## dissociation of adsorbed HCOOH into adsorbed COOH and H on Rh(211) with 1.7 preadsorbed Cp ligands per nm², surface cell area 1.78 nm²
rev-vdW-DF2 results
remark: this method missed its lab check on clean surfaces' barriers; the barrier may be too high, as the path starts above the reactants' lowest state; the layer rearranges into a higher form than its reference, and a lower one may exist; the search may have missed a lower arrangement of the layer; the saddle is mainly another motion than the bond's breaking
energy barrier for the surface reaction from the adsorbed initial state: 0.43 eV
reverse barrier height, E_b,rev, from products at infinite separation on the surface: 1.15 eV

## N2O* dissociation to NO* + N* on CH2CHCHCH2/Ru(0001) with 2.0 CH2CHCHCH2 species/nm², surface cell area 1.02 nm²
rev-vdW-DF2 results
remark: this method missed its lab check on clean surfaces' barriers
energy barrier for the surface reaction from the adsorbed initial state: 0.12 eV
reverse barrier height, E_b,rev, from products at infinite separation on the surface: 2.18 eV
apparent activation energy relative to the gas-phase reactant: -1.35 eV